Simulation summary

Within RPBE, Al-site Mg at the symmetric tilt grain boundary with (101) boundary plane and [010] tilt axis in θ-CuAl2 (1 solute atom per 0.92 nm²) (remark: not checked against measurements; a lower structure of the clean boundary exists) is found to have a Rice-Wang ΔW_sep per solute, most favorable free-surface site on either side of the fracture (< 0 embrittling) of -0.02 eV.
Within DFT (PBEsol), Mg segregant at the coincidence interface between Cu(111) and β-Si3N4(0001) (1 solute per 0.50 nm², 9:1 surface unit cell match, twist angle 0°, Si3N4 strain -0.3% and -0.3%) (remark: the same calculation in r2SCAN missed its lab check; an idealized interface, with no sites tried inside the Si3N4; the conductor would break within itself first; the fracture surfaces are metastable) is found to have a Rice-Wang change in cleavage work per impurity atom (negative when embrittling), impurity left on the Cu side of the cleaved interface of -0.21 eV.